Calculations on NaGe₃SbTe₅ (No. 8) (carriers: holes, per-atom: 0.05) with r2SCAN meta-GGA yield a r2SCAN-calculated critical temperature for superconductivity at a hole doping level of 0.05 per atom of 0.2 K, an anisotropic T_c at a doping of 0.05 holes per atom (r2SCAN) of 0.2 K, a λ (r2SCAN, 0.05 holes/atom) of 0.368 and a r2SCAN ω_ln for hole doping of 0.05 per atom of 7.4 meV. Calculations on cubic CdTe (carriers: holes, per-atom: 0.05) with r2SCAN meta-GGA yield a r2SCAN-calculated critical temperature for superconductivity at a hole doping level of 0.05 per atom of 0.0 K, an anisotropic T_c at a doping of 0.05 holes per atom (r2SCAN) of 0.0 K, a λ (r2SCAN, 0.05 holes/atom) of 0.159 and a r2SCAN ω_ln for hole doping of 0.05 per atom of 5.9 meV.